TiCaGeO5 in C2/c was studied in MS2 (remark: doubtful: it includes the strain energy of another functional's geometry), where its ΔEf equals -2.8 eV per atom. Zr2Al2C3 in C2/m was studied in WC (remark: doubtful: it includes the strain energy of another functional's geometry), where its ΔEf equals -0.4 eV per atom. Ba3Sn2O7 in Cmmm was studied in HSE, where its ΔEf equals -2.3 eV per atom. MoNi in Pm-3m was studied in RPA@PBEsol (remark: doubtful: it includes the strain energy of another functional's geometry), where its ΔEf equals 0.3 eV per atom. Within MACE-MPA-0 (machine-learned potential), AlAuBa in Pnma is found to have a ΔEf of -0.5 eV per atom. NiIr5Si6 in C2/m was studied in r²SCAN (remark: doubtful: it includes the strain energy of another functional's geometry), where its ΔEf equals -0.4 eV per atom. Within r²SCAN, SbFeO3 in R3c (remark: not the ground state; doubtful: it includes the strain energy of another functional's geometry) is found to have a ΔEf of -1.4 eV per atom. Within WC, Ti2W2Cu3 in P3m1 (remark: doubtful: it includes the strain energy of another functional's geometry) is found to have a ΔEf of 0.0 eV per atom. Within DFT-LDA, C3H20N4Se10 in Fmm2 (remark: doubtful: it includes the strain energy of another functional's geometry) is found to have a ΔEf of -0.2 eV per atom. Within GGA-PBEsol, LuNb2Al4 in I4/mmm is found to have a ΔEf of -0.4 eV per atom. GaTi4C2Se in P-6m2 was studied in HSE, where its ΔEf equals -1.1 eV per atom. LaAuSeSO8 in P3m1 was studied in TM (remark: doubtful: it includes the strain energy of another functional's geometry), where its ΔEf equals -1.4 eV per atom.